Calculated properties

amorphous SiO₂ surface at a coverage of 4.1 F atoms per nm², C atom (bonded to 3 H and O) of intact adsorbed Hf(MeCp)2Me(OMe), at a coverage of 0.69/nm² / PBEsol ΔSCF on r2SCAN+rVV10 geometries (remark: its lab check passed, but had no case like this; one small patch, and a learned potential made the glass; the surface is metastable, as it has a lower form; partly dissociated, with a bond stretched by over 18%) / C 1s core ionization energy (relative to the vacuum level of the surface with no adsorbate, calibrated using one experimental peak) 292.09 eV